DFT results

1. InGaZnO$_{4}$ with an amorphous structure, Ga atom (neighbours O at 1.83, 1.89 and 1.94 Å; nearest metal Zn at 2.87 Å; 1.92 Å from the defect) with the most spin in its sphere at an O vacancy holding one H (charge 0; as H on metal; the missing O was bonded to 1 Ga and 2 Zn; nearest metals Ga at 1.9 Å, Zn at 1.9 Å, Zn at 2.2 Å, Zn at 3.4 Å and Ga at 3.8 Å): r²SCAN (remark: a learned potential made the glass; it may ionize in a larger cell; this form is never the stable one in HSE06) net s spin on the atom (in its PAW sphere) 0.173 electrons, net p spin on the atom (in its PAW sphere) 0.107 electrons, net d spin on the atom (in its PAW sphere) -0.003 electrons